First-principles data

Formula & System & Method & Remark & Lower end of the Ge–Ge bond-length range [angstrom] & d_max(Ge–Ge) [angstrom] & d(Ge–C_ads) [angstrom] \\
\hline
clean Ge(100)-p(2×2) with buckled dimers & surface Ge atom (bonded to 3 Ge, and to C of the adsorbate; 0.4 Å below the adsorbate-free surface's top heavy atom) beside reacted GaEt3 (split into C4H10Ga (on Ge) and C2H5 (on Ge)), coverage = 0.78/nm2 & r²SCAN+rVV10 & other products may be lower & 2.47 & 2.51 & 1.98 \\